AlNbO4 (space group #65), -1.5% uniaxial strain along [100] by DFT-LDA → volume 10 Å³/atom
ordered Sn0.25Ge0.75 (space group #115), +0.5% biaxial strain in the (001) plane by PET-OMAD-S (machine-learned potential) → volume 26 Å³/atom
GaAlN2 (space group Pmn21) by DFT (PBEsol) → volume 11 Å³/atom
BaCuSn (space group #44) by rev-vdW-DF2 → volume 29 Å³/atom